Calculated properties

GW (G₀W₀@r2SCAN) run on InP, slab cut parallel to the (110) plane, thickness: approx. 10 Å finished: theoretical smallest valence-to-conduction band gap at the same k-point = 2.203 eV